Simulation summary

Crystal; Space group; Case; Method; Remark; Result
orthorhombic Ba2In2O5; -; gap: G0W0, wavelength: 589, thickness: 500; r2SCAN with independent particles and G0W0's gap, where absorption reaches 1 per μm; 0.80 eV above the gap; photon energy at which absorption reaches 1 per μm 3.37 eV
ilmenite-type ZnTiO3; R-3; gap: HSE06, wavelength: 589, thickness: 500; r2SCAN with independent particles and HSE06's gap, where absorption reaches 1 per μm; by direct transitions alone, 0.12 eV above the indirect gap; photon energy at which absorption reaches 1 per μm 4.98 eV
Ga7AlO12; P-1; -; r2SCAN with independent particles and HSE06's gap, where absorption reaches 1 per μm; by direct transitions alone, 0.12 eV above the indirect gap; photon energy at which absorption reaches 1 per μm 4.50 eV
KInSe2; I-42d; -; r2SCAN with independent particles and HSE06's gap, where absorption reaches 1 per μm; -; photon energy at which absorption reaches 1 per μm 2.39 eV
Sb4Se3S3; Pmc21; -; r2SCAN with independent particles and HSE06's gap, where absorption reaches 1 per μm; by direct transitions alone, 0.08 eV above the indirect gap; photon energy at which absorption reaches 1 per μm 1.48 eV
CuNiMnO4; P4322; -; r2SCAN+U with independent particles and r2SCAN+U's gap, where absorption reaches 1 per μm; by direct transitions alone, 0.15 eV above the indirect gap; photon energy at which absorption reaches 1 per μm 0.63 eV
PaTaO5; C2/c; -; r2SCAN with independent particles and HSE06's gap, where absorption reaches 1 per μm; 0.34 eV above the gap; photon energy at which absorption reaches 1 per μm 4.77 eV
HgZn2S3; Cc; -; an independent-particle absorption spectrum (r2SCAN, shifted to HSE06's gap); -; "photon energy at which absorption reaches 1 per μm 2.19 eV; long-wave birefringence by independent particles 0.036; spread of the onset of absorption between polarisations 0.03 eV; long-wave refractive index by independent particles 2.45; electronic permittivity by independent particles 6.00; limiting solar efficiency of a film 50 nm thick 7.4 %"
Mg3MoO6; R-3; -; an independent-particle absorption spectrum (r2SCAN, shifted to HSE06's gap); by direct transitions alone, 0.12 eV above the indirect gap; photon energy at which absorption reaches 1 per μm 3.94 eV
Sr2Sn; Pnma; -; r2SCAN with independent particles and HSE06's gap, where absorption reaches 1 per μm; 0.56 eV above the gap; photon energy at which absorption reaches 1 per μm 0.82 eV
wurtzite InP; P63mc; -; r2SCAN with independent particles and HSE06's gap, where absorption reaches 1 per μm; -; photon energy at which absorption reaches 1 per μm 1.75 eV
Fe2O2(TeO3); P21/c; gap: own, wavelength: 413, thickness: 200; r2SCAN+U with independent particles and r2SCAN+U's gap, where absorption reaches 1 per μm; by direct transitions alone, 0.13 eV above the indirect gap; photon energy at which absorption reaches 1 per μm 2.58 eV
monoclinic fergusonite LuNbO4; -; -; r2SCAN with independent particles and HSE06's gap, where absorption reaches 1 per μm; by direct transitions alone, 0.18 eV above the indirect gap; photon energy at which absorption reaches 1 per μm 5.41 eV
Mg3ZnTe4; P-43m; -; r2SCAN+rVV10 with independent particles and G0W0's gap, where absorption reaches 1 per μm; -; photon energy at which absorption reaches 1 per μm 3.51 eV
BaMg2Sb2; P-3m1; -; an independent-particle absorption spectrum (r2SCAN+rVV10, shifted to G0W0's gap); by direct transitions alone, 0.79 eV above the indirect gap; photon energy at which absorption reaches 1 per μm 2.51 eV
Cu11V6O26; P-1; gap: HSE06, wavelength: 589, thickness: 500; r2SCAN+U with independent particles and HSE06's gap, where absorption reaches 1 per μm; by direct transitions alone, 0.03 eV above the indirect gap; photon energy at which absorption reaches 1 per μm 3.28 eV